ZnTe (F-43m) at a substitutional As doping level of 5.6×10²⁰ cm⁻³ (Te-site dopant fraction x = 3.12%), regular array of uncharged dopant atoms, r2SCAN+rVV10-optimized cell of the undoped host, spin-orbit effects omitted; r2SCAN (remark: not checked against measurements); L-valley energy relative to the conduction band minimum in the undoped host: 0.355 eV; shift of the L-point conduction band valley relative to E_C after doping: 0.021 eV
GaP (F-43m) with Sn on 3.12% of the Ga sites (7.7×10²⁰ cm⁻³), periodic array of neutral dopants, at the undoped r2SCAN lattice, no spin-orbit coupling; r2SCAN (remark: not checked against measurements); L-valley energy relative to the conduction band minimum in the undoped host: 0.184 eV; shift of the L-point conduction band valley relative to E_C after doping: 0.013 eV; Γ-valley offset from the conduction band edge in the undoped material: 0.486 eV; change in Γ-valley energy upon doping, measured from the conduction band edge: 0.005 eV
GaP (F-43m) with 6.25% of the Ga atoms replaced by Cd (1.5×10²¹ cm⁻³), periodic neutral impurities, r2SCAN lattice of the undoped host, spin-orbit coupling neglected; TASK on r2SCAN geometries (remark: not checked against measurements); L-valley energy relative to the conduction band minimum in the undoped host: 0.239 eV; shift of the L-point conduction band valley relative to E_C after doping: -0.078 eV; Γ-valley offset from the conduction band edge in the undoped material: 0.808 eV; change in Γ-valley energy upon doping, measured from the conduction band edge: -0.043 eV
GaSb (F-43m) with 6.25% of the Sb atoms replaced by Ge (1.1×10²¹ cm⁻³), regular array of uncharged dopant atoms, r2SCAN+rVV10-optimized cell of the undoped host, spin-orbit effects omitted; TASK on r2SCAN geometries (remark: not checked against measurements); L-valley energy relative to the conduction band minimum in the undoped host: 0.225 eV; shift of the L-point conduction band valley relative to E_C after doping: 0.018 eV; Δ-valley energy at 0.81 Γ–X relative to the CBM (undoped): 0.683 eV; change with doping in the height above the conduction band edge of the valley lying 0.81 of the way from Γ to X: 0.029 eV
GaP (F-43m) at a substitutional C doping level of 3.9×10²⁰ cm⁻³ (Ga-site dopant fraction x = 1.56%), periodic neutral impurities, r2SCAN lattice of the undoped host, spin-orbit coupling neglected; r2SCAN (remark: not checked against measurements); L-valley energy relative to the conduction band minimum in the undoped host: 0.184 eV; shift of the L-point conduction band valley relative to E_C after doping: 0.052 eV; Γ-valley offset from the conduction band edge in the undoped material: 0.486 eV; change in Γ-valley energy upon doping, measured from the conduction band edge: 0.042 eV
SiGe (F-43m) at a substitutional Se doping level of 3.7×10²⁰ cm⁻³ (Si-site dopant fraction x = 1.56%), ordered alloy, periodic neutral dopants on -43m-symmetry sites, pristine r2SCAN cell, no SOC; LAK on r2SCAN geometries (remark: not checked against measurements; its carriers are neither clearly free nor bound); L-valley energy relative to the conduction band minimum in the undoped host: 0.451 eV
GaAs (F-43m) at a substitutional Y doping level of 3.4×10²⁰ cm⁻³ (Ga-site dopant fraction x = 1.56%), periodic neutral impurities, r2SCAN lattice of the undoped host, spin-orbit coupling neglected; TASK on r2SCAN geometries (remark: not checked against measurements); L-valley energy relative to the conduction band minimum in the undoped host: 0.338 eV; shift of the L-point conduction band valley relative to E_C after doping: -0.002 eV
SiGe (F-43m) at a substitutional O doping level of 7.3×10²⁰ cm⁻³ (Si-site dopant fraction x = 3.12%), ordered alloy, periodic neutral dopants on 3m-symmetry sites, pristine r2SCAN cell, no SOC; TASK on r2SCAN geometries (remark: not checked against measurements; another form is close in energy, and other methods may prefer it); L-valley energy relative to the conduction band minimum in the undoped host: 0.541 eV; shift of the L-point conduction band valley relative to E_C after doping: -0.009 eV